{"formula": "HfW3Si4", "sg": "Pmm2", "xc": "GGA-PBEsol", "formation energy per atom [eV/atom]": -0.19}